Calculated properties

formula	symmetry	functional	volume [Å³ per atom]
ZrPt6Zn5	Cmmm, No. 65	PET-OMAD-S (machine-learned potential)	14.6
La4Sc	I4/mmm, No. 139	r2SCAN	34.4